Calculated properties

r2SCAN+rVV10 run on monoclinic Tl₅PuSe₄ (C2/m, no. 12) finished: formation energy = -0.80 eV atom⁻¹
r2SCAN run on monoclinic AgScSi₂O₆ (C2/c, no. 15) finished: conduction-band effective mass = 0.51 mₑ